MgO2Sn (No. 156) | MACE-MPA-0 (machine-learned potential) | formation energy -1.90 eV/atom
Heusler FeNi2Si (No. 225) | SevenNet-l3i5 (machine-learned potential) | formation energy -0.32 eV/atom
MoNbS4 (No. 187) | PBE+D3(BJ) | formation energy -1.07 eV/atom
CuHg2P (No. 63) | PET-OMat-S (machine-learned potential) (remark: doubtful: it relaxed to a cell whose proportions differ from the given one's by over 8%) | formation energy 0.21 eV/atom
spinel LiO4Ti2 (No. 227) | GGA-PBEsol | formation energy -2.97 eV/atom
Fe2Pt (No. 155) | r2SCAN+rVV10 (remark: doubtful: it includes the strain energy of another functional's geometry) | formation energy -0.10 eV/atom
TaNbRe2 (C2/m) | GGA-PBE (remark: doubtful: it includes the strain energy of another functional's geometry) | formation energy -0.16 eV/atom
InGaSeTe (C2) | AM05 (remark: doubtful: it includes the strain energy of another functional's geometry) | formation energy -0.34 eV/atom
CdPbSeTe (No. 160) | GGA-PBEsol | formation energy -0.39 eV/atom
FeMnB8 (P2/m) | SevenNet-l3i5 (machine-learned potential) | formation energy -0.26 eV/atom
BeHgS4Zn2 (No. 156) | GGA-PBE | formation energy -0.61 eV/atom
In3B5N8 (Pmm2) | vdW-DF-cx (remark: doubtful: it includes the strain energy of another functional's geometry) | formation energy -0.32 eV/atom